Simulation summary

elementary step cyclo[C(CH3)CH2CH2CH2CH2]* → cyclo[C(CH3)CH2CH2CH2CH]* + H* on the Al/Sc-terminated Al3Sc(111) surface | r²SCAN+rVV10//rev-vdW-DF2 (remark: the same calculation in rev-vdW-DF2 missed its lab check) | activation barrier relative to the adsorbed reactant: 0.57 eV
borosilicate glass with an atomic ratio B:Si = 4:15 (modeled as Si30B8O72), reaction B-O + NH3 → B-NH2 + H-O of one molecule with one B-O bond, at one 1.36 Å bond picked for a low transition state, with the attacked B bonded to 3 O, and the leaving O to 1 B and 1 Si at an angle of 141° to the bond | r²SCAN on r²SCAN+rVV10 geometries (remark: the same calculation in r2SCAN+rVV10 missed its lab check on reaction energies; the glass is a bond-switching model) | energy change on reaction, starting from the free gas and the gas-free glass (negative when favoured): -0.09 eV
In2O3 with an amorphous structure, O atom (bonded to 4 In; 3.58 Å from the defect) at interstitial H (charge +1; as a hydroxyl; nearest metals In at 2.9 Å, In at 2.9 Å, In at 2.9 Å, In at 3.1 Å and In at 3.1 Å) | DFT-r2SCAN (remark: not checked against measurements; a learned potential made the glass; without the cell's charged background, about 0.2 eV higher per unit of positive charge; with the core hole its sign may differ) | O 1s binding energy shift in the initial-state approximation, relative to the O mean in the pristine film: -0.18 eV | initial-state oxygen 1s core-electron binding energy minus that of the same atom without the defect: 0.00 eV
amorphous In-Ga-Zn oxide (In:Ga:Zn = 5:1:6), Ga atom (with a share of the trapped electrons; neighbours O at 1.85, 1.87 and 1.93 Å; nearest metal In at 2.70 Å; 1.64 Å from the defect) at an O vacancy (charge 0; the missing O was bonded to 2 In, 1 Ga and 1 Zn; nearest metals Ga at 1.6 Å, In at 1.8 Å, Zn at 2.3 Å, In at 2.7 Å and In at 3.5 Å) | LAK on r²SCAN geometries (remark: such values missed their lab check; a learned potential made the glass; the sign means little, as η is near 1) | ⁷¹Ga NMR quadrupolar coupling parameter C_Q: -15.4 MHz | EFG asymmetry parameter η: 0.98
gas-phase reaction Ru(tmm)(CO)2 + SiH3NHSiH3 → RuH(N(SiH3)2)(tmm)(CO)2, second reactant: a molecular model of an imide bridge; surface modeled: silicon nitride; tmm: trimethylenemethane | PW6B95-D3(BJ)//ωB97X-D3(BJ) (remark: not checked against measurements) | activation enthalpy at 298 K relative to the separated reactants on the triplet surface: 226.2 kJ mol⁻¹
CdS (F-43m), extrinsic stacking fault on (111) | DFT-r2SCAN (remark: not checked against measurements) | fault energy per unit area: -11.6 mJ/m² | unrelaxed fault energy: -11.5 mJ/m²
Si(SiH3)3–Br + NH3 reaction in water (Si–Br cleavage, cluster model of Si following a halogen etch), 3 further explicit waters, etchant at 1 mol/L, associative path | ωB97M-V/C-PCM//B3LYP-D4 (remark: this method missed its lab check) | Gibbs free energy barrier at 25 °C (largest rise from the reactants or any preceding minimum): 46.6 kJ mol⁻¹ | log10 of the per-bond transition state theory rate in s⁻¹ at 25 °C in 1 M etchant: 4.6
gas-phase dissociative attachment (e + In(SiH3)3 → SiH3⁻ + In(SiH3)2) | ωB97M-V//ωB97X-D3(BJ) (remark: not checked against measurements) | thermochemical threshold Eth(0 K): 1.19 eV
surface reaction N2(ads) → 2 N(ads) on Si-terminated WSi2(112) (tetragonal phase) | RPBE//rev-vdW-DF2 (remark: the surface itself rearranges) | activation barrier relative to the adsorbed reactant: 1.62 eV | transition-state energy referenced to the vapour-phase reactant: 1.68 eV
HfO2/nitrided SiO2 on Si(001), O atom (bonded to 2 Si at 1.62 to 1.72 Å with an angle of 151°; 1.7 Å from the defect's centre; 0.2 Å into the amorphous SiO2 from the Si/SiO2 interface at the channel's upper face) at a Si dangling bond (backed by two Si and one O) (charge -1; at the Si/SiO2 interface at the channel's upper face) in a stack | PBEsol ΔSCF on HSE06 geometries (remark: atoms' shifts narrowly missed their lab check; one small model of the interface) | EB(O 1s) − mean EB(O 1s, interior of defect-free a-SiO2 on the upper channel face): -1.71 eV | initial-state part of the O 1s shift (relative to the mean line inside the amorphous SiO2 on the channel's upper face without the defect): -0.61 eV | final-state (screening) part of the O 1s shift (relative to the mean line inside the amorphous SiO2 on the channel's upper face without the defect): -1.10 eV
GeSi3 (P-4m2), Bi on Ge's site, an ordered alloy | DD-RSH-CAM (remark: a further charge may be stable; this method missed its lab check) | q_max (stable charge states): 1 e | lower end of the stable charge-state range: 0.00 e
gaseous Ir(cyclo[CH2CH2CHCHCH2CHCHCH])(acac), acac: acetylacetonate | ωB97X-D3(BJ) | μ: 1.95 D
a Si dangling bond (backed by three O) with added H near the interface of nitrided SiO2 on Si(001), 5.9 Å into the amorphous SiO2 from interface 1 | DFT-HSE06 (remark: one site in one model; shallow levels aren't counted; a lower structure may be missing) | charge state of lowest formation energy over the whole Si band gap: 0.00 e
amorphous Ga2O3 | DFT-r2SCAN (remark: a learned potential made the glass; sensitive to soft modes) | ionic part of the static dielectric constant: 7.9
clean m-HfO2(-111), surface Hf atom (bonded to 6 O, and to N of the adsorbate; 0.9 Å below the adsorbate-free surface's top heavy atom; one of 3 alike) beside the adsorbed product of the step Hf(NMe2)4 → Hf(NMe2)3* + NMe2*, coverage 0.76 per nm² | PBEsol ΔSCF on r²SCAN+rVV10 geometries (remark: its lab check passed, but had no case like this; its calibration, in a metal, may not carry over; the product may have lower forms; less sure for a transition metal in a compound) | BE(Hf 4f7/2) relative to E_vac of the surface prior to adsorption (single-line experimental calibration): 21.20 eV
second intermediate (INT2) in Si-N bond cleavage by OH⁻(aq) in silicon nitride represented by the cluster Si(NHSiH3)F2-NHSiH3, 3 further explicit waters, etchant at 1 mol/L, associative path; at this point: adduct | B3LYP-D4/C-PCM | Si(central)–N(leaving) bond length: 2.020 Å | interatomic distance between Si and O in the new bond: 1.637 Å | bond angle between the newly attached and departing groups: 92 degrees